Calculated properties

reaction Mo(CH2CHCH2)Cp(CO)* → Mo(CH2CHCH2)(Cp)* + CO* on Mo(111)
functional: harmonic transition-state theory on rev-vdW-DF2
remark: this method missed its lab check on barriers
log10 of the forward rate constant in s⁻¹ (200 °C): 12.7
log10 of the forward rate constant in s⁻¹ (300 °C): 12.7
log10 of the forward rate constant in s⁻¹ (400 °C): 12.7

CH3Cl* → CH3* + Cl* on Ru(0001)
functional: harmonic transition-state theory on RPBE//rev-vdW-DF2
log10 of the forward rate constant in s⁻¹ (200 °C): 3.8
log10 of the forward rate constant in s⁻¹ (300 °C): 5.4
log10 of the forward rate constant in s⁻¹ (400 °C): 6.5
log10 of the backward rate constant in s⁻¹ (300 °C, per site at unit coverages): -7.8
log10 of the reaction probability per collision from the gas (300 °C): -10.3

CH2NH2(ads) → CHNH2(ads) + H(ads) on Al-terminated θ-phase CuAl2(001)
functional: harmonic transition-state theory on rev-vdW-DF2
remark: this method missed its lab check on barriers
log10 of the forward rate constant in s⁻¹ (200 °C): -0.9
log10 of the forward rate constant in s⁻¹ (300 °C): 1.6
log10 of the forward rate constant in s⁻¹ (400 °C): 3.3
log10 of the backward rate constant in s⁻¹ (300 °C, per site at unit coverages): 0.0

the reaction RhCl(CO)2* → Rh(CO)2* + Cl* on Rh(111) precovered with 9.9 O per nm², 1.01 nm² cell
functional: harmonic transition-state theory on rev-vdW-DF2
remark: this method missed its lab check on clean surfaces' barriers; the layer rearranges into a higher form than its reference, and a lower one may exist; the search may have missed a lower arrangement of the layer
log10 of the forward rate constant in s⁻¹ (200 °C): 5.7
log10 of the forward rate constant in s⁻¹ (300 °C): 6.9
log10 of the forward rate constant in s⁻¹ (400 °C): 7.8
log10 of the backward rate constant in s⁻¹ (300 °C, per site at unit coverages): 11.2
log10 of the reaction probability per collision from the gas (300 °C, if the layer doesn't block it): 0.0

H transfer from adsorbed N2H4 to adsorbed acac, giving Hacac* + NH2NH*, on Ir(211), Hacac: acetylacetone (enol), acac: acetylacetonate
functional: harmonic transition-state theory on optB88-vdW//rev-vdW-DF2
remark: the same calculation in rev-vdW-DF2 missed its lab check on barriers
log10 of the forward rate constant in s⁻¹ (200 °C, per site at unit coverages): 4.1
log10 of the forward rate constant in s⁻¹ (300 °C, per site at unit coverages): 5.8
log10 of the forward rate constant in s⁻¹ (400 °C, per site at unit coverages): 7.0
log10 of the backward rate constant in s⁻¹ (300 °C, per site at unit coverages): 7.6

Ir(CO)3* → Ir(CO)2* + CO* step on the Si-terminated IrSi(011) surface, indexed with b < a < c
functional: harmonic transition-state theory on r²SCAN+rVV10//rev-vdW-DF2
remark: the same calculation in rev-vdW-DF2 missed its lab check on barriers
log10 of the forward rate constant in s⁻¹ (200 °C): 6.1
log10 of the forward rate constant in s⁻¹ (300 °C): 7.3
log10 of the forward rate constant in s⁻¹ (400 °C): 8.2
log10 of the backward rate constant in s⁻¹ (300 °C, per site at unit coverages): 3.3

dissociation of adsorbed C2H5 into adsorbed CH3CH and H on the Al/Sc-terminated Al3Sc(111) surface
functional: harmonic transition-state theory on RPBE//rev-vdW-DF2
log10 of the forward rate constant in s⁻¹ (200 °C): 3.7
log10 of the forward rate constant in s⁻¹ (300 °C): 5.4
log10 of the forward rate constant in s⁻¹ (400 °C): 6.5
log10 of the backward rate constant in s⁻¹ (300 °C, per site at unit coverages): 2.7

the reaction SiBr4* → SiBr3* + Br* on Si-terminated tetragonal MoSi2(112)
functional: harmonic transition-state theory on RPBE//rev-vdW-DF2
remark: the reactant is unbound in this method, so this means little
log10 of the forward rate constant in s⁻¹ (200 °C): 8.0
log10 of the forward rate constant in s⁻¹ (300 °C): 9.0
log10 of the forward rate constant in s⁻¹ (400 °C): 9.6